DFT results

At the GGA-PBEsol level, random substitution of zirconium by aluminum in ZrAl3 (I4/mmm) (D0_23 structure, 5.8 defects per 100 lattice sites, i.e. 23% of the Zr sublattice) shows a typical Zr–Zr nearest-neighbor distance of 3.96 Å, a typical distance d(Zr–Al) to the closest Al atom of 2.81 Å and a typical Al–Al nearest-neighbor distance of 2.79 Å.